{"formula": "Li6S2Se", "sg": "No. 139", "xc": "PBEsol", "Θ_D (elastic) [K]": 497.3}
{"formula": "SrZnSeO5", "sg": "C2/c", "case": "on the lattice of SrZnTeO5", "xc": "HSE06", "computed E_g [eV]": 2.0}